First-principles data

a TaPt(0 0 1) slab (No. 51) (10.0 Å film) was studied in SevenNet-0 (machine-learned potential), where its surface energy γ equals 1.98 J m-2.